DFT results

bcc Mo(110) / Al-terminated θ-CuAl2(110) junction, listed from the bottom up, matched at 11:4 surface cells, strained by up to 2.6%, each crystal's close-packed rows turned from the last one's by 13°; DFT-r2SCAN (remark: an idealized interface; a lead's crystal is distorted beside the interface; a lower structure may exist); net Bader charge per area of the lower Mo -2.8 e/nm²; net Bader charge per area of the upper CuAl2 2.8 e/nm²